Computed values

compound  case  theory  remark  log10 of an upper bound on the high-pressure rate constant in s⁻¹ (200 °C)  log10 of an upper bound on the high-pressure rate constant in s⁻¹ (300 °C)  log10 of an upper bound on the high-pressure rate constant in s⁻¹ (400 °C)
gas-phase reaction Ti(NMe2)3(acac) → Ti(NMe2)3 + acac  acac: acetylacetonato  a collision-limit estimate on ωB97M-V//PBE0-D3(BJ)  not checked against measurements; unsure, as CCSD(T) disagrees  -24.8  -16.8  -11.2
gas-phase reaction Zr(MeCp)(NH2)3 → Zr(MeCp)(NH2)2 + NH2  -  a collision-limit estimate on PBE0-D3(BJ)  not checked against measurements  -23.3  -16.0  -10.9
gas-phase reaction S(OtBu)2 → S(OtBu) + OtBu  -  a collision-limit estimate on ωB97M-V//PBE0-D3(BJ)  not checked against measurements  -9.5  -4.2  -0.5
gas-phase reaction SbHCl2 → SbCl2 + H  -  a collision-limit estimate on ωB97M(2)//PBE0-D3(BJ)  not checked against measurements  -12.1  -7.1  -3.6
gas-phase reaction GeH3 → GeH2 + H  -  a collision-limit estimate on PBE0-D3(BJ)  not checked against measurements  -10.9  -6.2  -2.9
gas-phase reaction ReH(CO)5 → ReH(CO)4 + CO  -  a collision-limit estimate on PBE0-D3(BJ)  not checked against measurements  -3.8  0.2  2.9
the gas-phase reaction HfCl4(NHMe2) → HfCl4 + HNMe2  -  a collision-limit estimate on r2SCAN-D4//PBE0-D3(BJ)  not checked against measurements  7.1  9.0  10.4
the gas-phase reaction MoOBr4 → MoOBr3 + Br  -  a collision-limit estimate on CCSD(T)//PBE0-D3(BJ)  not checked against measurements  3.6  6.0  7.7
gas-phase reaction [InCl2(OEt)]2 → 2 InCl2(OEt)  -  a collision-limit estimate on ωB97M-V//PBE0-D3(BJ)  not checked against measurements  -6.7  -1.9  1.4
gas-phase reaction MoCl5(NH3) → MoCl5 + NH3  -  a collision-limit estimate on r2SCAN-D4//PBE0-D3(BJ)  not checked against measurements  6.8  8.8  10.1
gas-phase reaction GeHMe3 → GeMe3 + H  -  a collision-limit estimate on ωB97M-V//PBE0-D3(BJ)  not checked against measurements  -22.4  -15.5  -10.7
the gas-phase reaction Ru(chd)(CO)3 → Ru(CO)3 + chd  chd: 1,3-cyclohexadiene  a collision-limit estimate on ωB97M(2)//PBE0-D3(BJ)  not checked against measurements  -13.0  -7.1  -3.0